Calculated properties

Al (111) (Fm3̄m)/YPO₄ (110) (I4₁/amd) stack
functional: r2SCAN+rVV10 with HSE06 band edges
remark: this method failed a lab check: a barrier's change between two metals on one substrate
n-type Schottky barrier height: 2.32 eV
p-type Schottky barrier height: 5.55 eV

In₀.₃₁₂₅Ga₀.₆₈₇₅As/In₀.₇₅Ga₀.₂₅As₀.₁₈₇₅P₀.₈₁₂₅ heterojunction, pseudomorphic on In₀.₂₅Ga₀.₇₅As(001)
functional: HSE06 + spin-orbit coupling
band offset CBM(In₀.₇₅Ga₀.₂₅As₀.₁₈₇₅P₀.₈₁₂₅) − CBM(In₀.₃₁₂₅Ga₀.₆₈₇₅As): 0.196 eV
band offset VBM(In₀.₃₁₂₅Ga₀.₆₈₇₅As) − VBM(In₀.₇₅Ga₀.₂₅As₀.₁₈₇₅P₀.₈₁₂₅): 0.337 eV
calculated energy gap of In₀.₃₁₂₅Ga₀.₆₈₇₅As: 0.809 eV
calculated energy gap of In₀.₇₅Ga₀.₂₅As₀.₁₈₇₅P₀.₈₁₂₅: 1.34 eV

film of KCl (100) (Fm3̄m) on Bi₁₂SiO₂₀ (100) (I23)
functional: r2SCAN+rVV10
work of separation: 0.422 J/m²
closest atomic contact across the interface: 2.54 angstrom
interface dipole Δ: -0.456 eV

Ta₆C₂N in P3̄1m
functional: r²SCAN
formation energy per atom: -0.80 eV atom⁻¹

Ir (001) on an Y₂O₃ (110) substrate
functional: r2SCAN+rVV10
remark: this method failed a lab check: a work of adhesion's change between two substrates
work of separation: 2.06 J/m²
work of adhesion (lesser of the work of separation and twice the metal surface energy): 2.06 J/m²
wetting angle θ: 115 °

TaC (100) (Fm3̄m)/MgO (100) (Fm3̄m) stack
functional: r2SCAN+rVV10 with HSE06 band edges
remark: this method failed a lab check: a barrier's change between two metals on one substrate
n-type Schottky barrier height: 3.02 eV
p-type Schottky barrier height: 3.67 eV

GaHf₃ in Pm3̄m
functional: r²SCAN
magnetization M: 0.00 μB/atom

Ti₃Al₂₈O₄₅ in P321
functional: r²SCAN
calculated band gap: 1.09 eV

MoTeS/ZrSe₂ bilayer
functional: r2SCAN+rVV10
interlayer binding energy per unit area: 15.7 meV/Å^2
interlayer distance: 3.34 angstrom
interface dipole Δ: 0.00766 eV

film of Os (101̄0) (P6₃/mmc) on Si (100) (Fd3̄m)
functional: r2SCAN+rVV10
closest atomic contact across the interface: 2.35 angstrom
interface dipole Δ: 0.386 eV

film of MgBr₂ (0001) (P3̄m1) on ZnO (0001)A (P6₃mc)
functional: r2SCAN+rVV10
work of separation: 0.533 J/m²
closest atomic contact across the interface: 1.94 angstrom
interface dipole Δ: 0.958 eV

film of Ar (110) (Fm3̄m) on Si₂N₂O (110) (Cmc2₁)
functional: r2SCAN+rVV10
work of separation: 0.102 J/m²
closest atomic contact across the interface: 3.21 angstrom
interface dipole Δ: -0.0436 eV

film of CuBr (110) (F4̄3m) on CsPbBr₃ (010) (Pnma)
functional: r2SCAN+rVV10
work of separation: 0.253 J/m²
closest atomic contact across the interface: 2.37 angstrom
interface dipole Δ: 1.14 eV

Li₂O (111) (Fm3̄m)/SrCu₂O₂ (100) (I4₁/amd) interface
functional: r2SCAN+rVV10 with HSE06 band edges
band offset VBM(Li₂O) − VBM(SrCu₂O₂): -0.869 eV
band offset CBM(Li₂O) − CBM(SrCu₂O₂): 2.70 eV

FeIr on an Al₂O₃ substrate
functional: r2SCAN with HSE06 band edges
remark: a learned potential made the glass; doubtful
p-type Schottky barrier height: 3.57 eV

Fm-3m SrF2(111) on Pm-3m BaSnO3(100), fit 3
functional: r2SCAN+rVV10 with HSE06 band edges
band offset VBM(SrF₂) − VBM(BaSnO₃): -2.91 eV
band offset CBM(SrF₂) − CBM(BaSnO₃): 3.58 eV

film of MoSi₂ (001) (I4/mmm) on MgAl₂O₄ (110) (Fd3̄m)
functional: r2SCAN+rVV10
closest atomic contact across the interface: 1.67 angstrom
interface dipole Δ: 0.700 eV

NbS₂–monolayer ZrNCl interface
functional: r2SCAN+rVV10
work of adhesion W_adh for rigid separation: 0.242 J/m²
interlayer distance: 3.29 angstrom
WF of the contact: 6.28 eV
vacuum-level shift ΔE_vac upon sheet adsorption: -0.134 eV

film of NaMgF₃ (001) (Pnma) on YFeO₃ (100) (Pnma)
functional: r2SCAN+rVV10
work of separation: 1.94 J/m²
closest atomic contact across the interface: 2.00 angstrom
interface dipole Δ: -0.501 eV

SnCa₄Sb₃ in P3m1
functional: r²SCAN
ρ_calc: 4.10 g/cm^3
energy relative to competing phases: 94 meV/atom
E_coh: 3.37 eV atom⁻¹
density of states at the Fermi level: 0.34 per eV per atom

WS₂/WSe₂ bilayer
functional: HSE06 with r2SCAN's spin-orbit shift
calculated energy gap of WSe₂: 1.72 eV
calculated energy gap of WS₂: 2.04 eV

film of Ir (110) (Fm3̄m) on Ti₅Si₄ (101) (P4₁2₁2)
functional: r2SCAN+rVV10
work of separation: 5.76 J/m²
closest atomic contact across the interface: 2.30 angstrom
contact potential: 0.601 eV

Zn6P3N in P42/nmc
functional: r²SCAN
volume per atom: 16.7 Å^3/atom

Fm-3m CaO(100) on Fm-3m BaSe(100), fit 2
functional: r2SCAN+rVV10 with HSE06 band edges
band offset VBM(CaO) − VBM(BaSe): -1.16 eV
band offset CBM(CaO) − CBM(BaSe): 1.48 eV

Al₀.₆₂₅Ga₀.₃₇₅N/In₀.₀₆₂₅Al₀.₉₃₇₅N heterojunction, pseudomorphic on Al₀.₆₂₅Ga₀.₃₇₅N(101̄0)
functional: HSE06 + spin-orbit coupling
remark: this method failed a lab check: barrier for holes
band offset VBM(Al₀.₆₂₅Ga₀.₃₇₅N) − VBM(In₀.₀₆₂₅Al₀.₉₃₇₅N): 0.131 eV

Ta₂N₃Cl in Fmmm
functional: r²SCAN
formation energy per atom: -1.11 eV atom⁻¹

Fm-3m RbBr(100) on Pm-3m CsPbF3(100), fit 3
functional: r2SCAN+rVV10 with HSE06 band edges
band offset VBM(RbBr) − VBM(CsPbF₃): -1.87 eV
band offset CBM(RbBr) − CBM(CsPbF₃): 0.730 eV

film of PbTe (100) (Fm3̄m) on InSb (100) (F4̄3m)
functional: r2SCAN+rVV10
work of separation: 0.678 J/m²
closest atomic contact across the interface: 3.15 angstrom
interface dipole Δ: -0.102 eV

Cr (110) on a Mg₂SiO₄ (100) substrate
functional: r2SCAN+rVV10
remark: this method failed a lab check: a work of adhesion's change between two substrates
work of separation: 1.22 J/m²
work of adhesion (lesser of the work of separation and twice the metal surface energy): 1.22 J/m²
wetting angle θ: 128 °

film of LaOCl (001) (P4/nmm) on CdS (101̄0) (P6₃mc)
functional: r2SCAN+rVV10
work of separation: 0.332 J/m²
closest atomic contact across the interface: 3.30 angstrom
interface dipole Δ: -0.0138 eV

Ti3P in Pnma
functional: GGA-PBEsol
shear elastic modulus: 75 GPa
modulus of elasticity: 194 GPa

P63mc GaN(10-10) on Cmc21 Al4CO4(110)
functional: r2SCAN+rVV10 with HSE06 band edges
band offset VBM(GaN) − VBM(Al₄CO₄): 0.0993 eV
band offset CBM(GaN) − CBM(Al₄CO₄): -1.91 eV